Formula  Symmetry  Case  Theory  Remark  E_vac − E_F [eV]
BaCo2N2  I4/mcm  (101) surface, 10.0 Å film  LDA  -  3.6
Mn₂PtNi₉(0001)  P3̄m1  film 6.1 angstroms in thickness  PBEsol  -  5.1
HfNi2Ga  Fm-3m  (110) surface, 8.5 Å film  HSE06  -  4.0
CaYPd₄Al₂(112̄0)  P6̄m2  film 4.3 angstroms in thickness  PBEsol  -  3.8
NiCo₂Se₄(010)  C2/m  film 7.1 angstroms in thickness  PBEsol  -  5.1
YRh4Ga2Al  R-3m  (10-10) surface, 3.7 Å film  PBEsol  -  4.1
YMnFeSi₂(100)  I4̄m2  film 5.8 angstroms in thickness  HSE06  doubtful  3.9
VNi2Zn  P4/mmm  (110) surface, 7.2 Å film  r²SCAN+rVV10  -  4.7
TaCoNiAl(110)  F4̄3m  film 8.3 angstroms in thickness  PBEsol  -  4.5
Ni₂ZnAl₂(0001)  P3̄m1  film 4.9 angstroms in thickness  PBEsol  -  4.5
SrRuAgP(100)  P4/nmm  film 4.0 angstroms in thickness  mBEEF  -  4.0
ZrTi₄(110)  I4/m  film 13.9 angstroms in thickness  r2SCAN  -  3.4
CsVMo₂O₈  -  thin (101̄0)-oriented layer, roughly 15 Å in thickness, outermost Mo sites occupied by Cr  PBEsol  -  5.0
La₂RuIr₃(101̄0)  P6₃/mmc  film 4.7 angstroms in thickness  PBEsol  -  2.7
La₃In₂Ga(101̄0)  P3̄m1  film 4.7 angstroms in thickness  r²SCAN+SOC  -  3.0
WMoGe₄  -  thin (110)-oriented layer, roughly 9 Å in thickness, outermost Mo sites occupied by Ta  HSE06  -  4.2
HfNbCSn  -  thin (101̄0)-oriented layer, roughly 8 Å in thickness, outermost Sn sites occupied by Al  HISS  -  3.9
Ca3AgIn2  P4/mmm  (110) surface, 5.2 Å film  HSE06  doubtful  3.0
La₄HfAs₅(100)  I4  film 9.4 angstroms in thickness  HSE06  -  3.1
Ti₄C₂GeSn(112̄0)  P6̄m2  film 6.2 angstroms in thickness  r²SCAN+rVV10  -  3.6
YIr2P2  P4/nmm  (100) surface, 4.1 Å film  r2SCAN  -  4.4
SrRhAs  P213  (001) surface, 13.0 Å film  r2SCAN  -  3.4
Y4Ga2N  I4/mmm  (001) surface, 22.3 Å film  vdW-DF3-opt2  -  3.1
Sc2ZrZn  -  (110) film, about 9 Å thick (on the ordered crystal's own axes), with Al for the outermost Sc  mTASK  -  3.2
HfIrCoIn  F-43m  (110) surface, 6.7 Å film  HSE06  doubtful  4.3
Ti2NbIn  Fm-3m  (110) surface, 9.2 Å film  LDA  -  4.2
Hf₃Mo₂Pd(010)  Cmmm  film 6.9 angstroms in thickness  HSE06  -  4.6
Sc3Pd2Al3Si  P-62m  (10-10) surface, 12.2 Å film  r²SCAN+SOC  -  3.5
Ir₂CoGe₄  -  thin (110)-oriented layer, ~10 Å thick, indexed on the ordered crystal's axes, outermost Ge replaced by Si  optB88-vdW  -  5.0
PtNi₂(001)  I4₁/amd  film 5.5 angstroms in thickness  r2SCAN  -  5.2
ScSbSeTe2  -  Bi substituting for Se in a sheet, 1 in 4  r2SCAN  doubtful  5.2
HfZr₃Au₂(110)  P4mm  film 6.9 angstroms in thickness  LDA  -  3.5